DFT results

AlInN2 (R-3m) / PBEsol / calculated density: 6.763 g/cc / average nearest-neighbor distance ⟨dNN⟩: 2.155 angstrom / unit cell dimension a: 3.075 angstrom / cell length c: 30.55 angstrom / average distance from the Al site to its 6 nearest neighbors: 2.103 angstrom
Be2TeSe (P-4m2, tetragonal) / PBEsol / calculated density: 4.789 g/cc / average nearest-neighbor distance ⟨dNN⟩: 2.299 angstrom / mean interatomic distance between tellurium and its 4 nearest neighbouring atoms: 2.396 angstrom / mean interatomic distance between selenium and its 4 nearest neighbouring atoms: 2.267 angstrom
GaScIn2N4 (I-4m2, tetragonal) / r2SCAN / calculated density: 7.128 g/cc / average nearest-neighbor distance ⟨dNN⟩: 2.179 angstrom / unit cell dimension a: 4.568 angstrom / cell length c: 8.941 angstrom / average distance from the Ga site to its 6 nearest neighbors: 2.218 angstrom
PbZnS2 (P-4m2, tetragonal) / PBEsol / calculated density: 5.405 g/cc / average nearest-neighbor distance ⟨dNN⟩: 2.471 angstrom / unit cell dimension a: 4.034 angstrom / cell length c: 6.357 angstrom / average distance from the Pb site to its 4 nearest neighbors: 2.811 angstrom